Simulation summary

| Compound | Space group | Case | Functional | Remark | Result |
|---|---|---|---|---|---|
| reaction CoCp(CO)2* → Co(CO)2* + (Cp)* on Si-terminated CoSi2(111) precovered with 2.0 (Cp) per nm² | - | simulation cell of 1.49 nm² in the surface plane | harmonic transition-state theory on RPBE//rev-vdW-DF2 | the layer rearranges into a higher form than its reference, and a lower one may exist; the search may have missed a lower arrangement of the layer; DFT didn't follow the whole path; may be too fast, as any rise to the separated fragments isn't counted; the reactant is unbound in this method, so this means little | log10 of the forward rate constant in s⁻¹ at 200 °C 2.2; log10 of the forward rate constant in s⁻¹ at 300 °C 4.3; log10 of the forward rate constant in s⁻¹ at 400 °C 5.7 |
| the reaction Ni(Me-amd)2(g) + 2 Al(CH3)3(g) → NiAl(s) + Al(Me-amd)(CH3)2(g) + CH3NC(CH3)NCH2(g) + 1/2 H2(g) + 4 CH3(g) | - | Me-amd: N,N'-dimethylacetamidinate | rev-vdW-DF2 | this method missed its lab check, putting depositions too far uphill | electronic energy of reaction 4.80 eV; free energy of reaction, ΔGr, at 200 °C and a partial pressure of 1 bar for each gas 2.11 eV; free energy of reaction, ΔGr, at 300 °C and a partial pressure of 1 bar for each gas 1.65 eV; free energy of reaction, ΔGr, at 400 °C and a partial pressure of 1 bar for each gas 1.19 eV |
| RuAl | Pm-3m | in tension along [210], other stresses relaxed | DFT-r2SCAN | past the first instability in r2SCAN | minimum acoustic wave modulus ρv_min² (17.5% strain in tension) 31.7 GPa |
| diffusion of the interstitial N along the coincidence interface of tetragonal MoSi2(110) with Si-terminated 3C-SiC(111) | - | 4:9 surface unit cells, twist angle 0.1°, in-plane strain in SiC of -2% and -2.3% | RPBE | the same calculation in r2SCAN missed its lab check; an idealized interface | migration activation energy Ea,m parallel to [-111] 1.99 eV; migration energy in the plane, orthogonal to [-111] 2.55 eV; minimum migration barrier over directions, relative to the bulk value 1.12 eV; migration barrier in the easiest direction minus the bulk's, plus the segregation energy -3.08 eV |